First-principles data

CuHg2InTe4 (Cm, #8), biaxially strained by +2.4% in the (010) plane; DFT-PBEsol; frequency of the lowest Γ-point optical mode (negative values denote imaginary frequencies): 22.29 cm-1
Ta3Li2 (I4/mmm, #139); PET-OMat-S (machine-learned potential); frequency of the lowest Γ-point optical mode (negative values denote imaginary frequencies): 81.74 cm-1
Nb5Ru (P4/mmm, #123), uniaxial [100] strain of -0.8%; DFT-r2SCAN; frequency of the lowest Γ-point optical mode (negative values denote imaginary frequencies): 78.62 cm-1
Y2In2S (R-3m, #166); DFT-PBEsol; frequency of the lowest Γ-point optical mode (negative values denote imaginary frequencies): 45.55 cm-1
ScBrI2 (C2/m, #12); BEEF-vdW; frequency of the lowest Γ-point optical mode (negative values denote imaginary frequencies): -44.61 cm-1
NiSe2 (P-3m1, #164), biaxially strained by +1.2% in the (0001) plane; r2SCAN+D3(BJ); frequency of the lowest Γ-point optical mode (negative values denote imaginary frequencies): 130.9 cm-1
TlHfS2Cl (P2_1/m, #11), uniaxial [010] strain of +1.5%; DFT-r2SCAN; frequency of the lowest Γ-point optical mode (negative values denote imaginary frequencies): 26.26 cm-1; mean clamped-ion dielectric constant: 5.853; directionally averaged long-wavelength refractive index: 2.419
YTaC2 (R-3m, #166); DFT-HSE06; frequency of the lowest Γ-point optical mode (negative values denote imaginary frequencies): 126.7 cm-1